First-principles data

| Crystal | Symmetry | System | Functional | Remark | Result |
|---|---|---|---|---|---|
| MgZn3Zr4Rh4 | I4mm | -1.6% uniaxial strain along [001] | PET-OMat-S (machine-learned potential) | - | volume 17 Å³ per atom |
| AuSn₂Sb | R3m, No. 160 | - | optB88-vdW | doubtful: it includes the strain energy of another functional's geometry | formation energy 0.1 eV per atom |
| VMo₅Al₂ | P4̄m2, No. 115 | - | DFT (r2SCAN) | - | density 8.159 g/cm³; mean distance to the nearest neighbour 2.521 Å; lattice constant a 4.939 Å; lattice constant c 4.878 Å; mean distance from the V site to its 14 nearest neighbours 2.858 Å |
| LaMn₂O₆ | P3̄1m, No. 162 | - | BEEF-vdW | - | density of states within about 0.2 eV of the Fermi level 0.517 states/eV per atom; spin polarisation near the Fermi level 100 %; largest spin moment on one atom 2.449 μB |
| Sr₂MgTeO₆ | C2/m, No. 12 | - | DFT-PBEsol | - | volume 12 Å³ per atom |
| Ta₂TiVSi₄ | Pmm2, No. 25 | - | DFT (r2SCAN) | - | volume 15 Å³ per atom |
| HgPbS | P3m1, No. 156 | - | SCAN+rVV10 | - | volume 28 Å³ per atom |
| BaAgAu₂Zn | I4̄m2, No. 119 | - | DFT-PBEsol | - | density of states within about 0.2 eV of the Fermi level 0.432 states/eV per atom; shear modulus (Hill average) 10.37 GPa; Young's modulus (Hill average) 29.58 GPa; elastic constant C11 76.77 GPa; elastic constant C12 52.55 GPa; elastic constant C13 70.13 GPa |